{"compound": "Sn2P2S6", "space_group": "#15", "method": "r2SCAN+rVV10", "E_f [eV atom⁻¹]": -0.41}
{"compound": "CuNiO2", "space_group": "#12", "method": "HSE", "E_f [eV atom⁻¹]": -1.07}
{"compound": "Li2Mn5Al5", "space_group": "#123", "method": "r²SCAN", "E_f [eV atom⁻¹]": -0.20}
{"compound": "Sc4Hf4Ni2Al9", "space_group": "#187", "method": "r²SCAN", "E_f [eV atom⁻¹]": -0.54}